First-principles data

cleavage of the Mn(NH₂)(CO)₂–CO bond in gas-phase Mn(NH₂)(CO)₃ / ωB97M-V//ωB97X-D3(BJ) (remark: not checked against measurements; unsure, as CCSD(T) disagrees; a ground state's spin is unsure) / bond dissociation energy at 0 K: 0.83 eV
gas-phase dissociation MoO2Cl(NMe2) → MoO2Cl + NMe2 / CCSD(T)//ωB97X-D3(BJ) (remark: not checked against measurements; some of this molecule's thresholds have a large triples correction) / bond dissociation energy at 0 K: 3.77 eV
the gas-phase dissociation WCl5(NHtBu) → WCl5 + NHtBu / B2GP-PLYP-D3(BJ)//ωB97X-D3(BJ) (remark: not checked against measurements) / bond dissociation energy at 0 K: 2.55 eV
gas-phase dissociation NbPhF4 → NbF4 + Ph / ωB97M-V//ωB97X-D3(BJ) (remark: not checked against measurements) / bond dissociation energy at 0 K: 2.77 eV
gas-phase dissociation CoCp(CO)(py) → Co(CO)(py) + Cp, py: pyridine / r²SCAN-D4//ωB97X-D3(BJ) (remark: not checked against measurements; a ground state's spin is unsure) / bond dissociation energy at 0 K: 2.65 eV
the gas-phase dissociation Pt(vtms)(CO)2 → Pt(vtms)(CO) + CO, vtms: vinyltrimethylsilane / ωB97M-V//ωB97X-D3(BJ) (remark: not checked against measurements) / bond dissociation energy at 0 K: 1.31 eV
the gas-phase dissociation As(NMe2)3 → As(NMe2)2 + NMe2 / CCSD(T)//ωB97X-D3(BJ) (remark: not checked against measurements) / bond dissociation energy at 0 K: 2.54 eV
gas-phase dissociation VHEt3 → VHEt2 + C2H5 / PBE0-D3(BJ)//ωB97X-D3(BJ) (remark: not checked against measurements) / bond dissociation energy at 0 K: 1.72 eV
O atom loss from gaseous WOCl₄(OH₂) to form WCl₄(OH₂) / CCSD(T)//ωB97X-D3(BJ) (remark: not checked against measurements; some of this molecule's thresholds have a large triples correction) / bond dissociation energy at 0 K: 6.10 eV
SnF–N(SiMe3)2 bond cleavage in gaseous SnF[N(SiMe3)2], releasing N(SiMe3)2, hmds: bis(trimethylsilyl)amido / ωB97M-V//ωB97X-D3(BJ) (remark: not checked against measurements) / bond dissociation energy at 0 K: 3.57 eV
H atom loss from gaseous SbH₂(NiPr₂) to form SbH(NiPr₂) / ωB97M-V//ωB97X-D3(BJ) (remark: not checked against measurements) / bond dissociation energy at 0 K: 2.60 eV
gas-phase dissociation MnCp(CO)(OH2) → Mn(CO)(OH2) + Cp / ωB97M-V//ωB97X-D3(BJ) (remark: not checked against measurements; a ground state's spin is unsure; spin-contaminated) / bond dissociation energy at 0 K: 3.36 eV